First-principles data

## the gas-phase ligand exchange Mo(CH2CHCH2)4 + SiH3N(CH3)2 → Mo(CH2CHCH2)3(N(CH3)2) + SiH3CH2CHCH2
r²SCAN-D4//ωB97X-D3(BJ) results
remark: not checked against measurements; part of the path wasn't followed, so the barrier may be higher
singlet TS enthalpy relative to isolated reactants (T = 298 K): 207.8 kJ mol⁻¹